First-principles data

We ran PBEsol at r2SCAN's lattice on a pair made of Ga substituting for Al and N substituting for O (Ga(Al)–N(O)) in theta-Al2O3 (-1 charge state, 4-fold coordinated O site, Cs symmetry) and found that its bond length r(N–Ga) in the defect centre is 1.805 Å.